PBEsol run on Pt12AuSb3 (P4/mmm), Fe(Pt) center (site 1 of 5), 1 out of 24 finished: substitution energy = -0.14 eV
r2SCAN run on Sn2S2TeSe (Pmc2_1) (remark: doubtful: it includes the strain energy of another functional's geometry) finished: energy of formation = -0.35 eV/atom
r2SCAN run on (110)-oriented MgNbCo2 surface (Fm-3m), 8.4 Å thick film finished: work function = 4.29 eV
PBEsol run on Ta2VSi2 (P4/mbm) finished: volume = 14.7 Å³/atom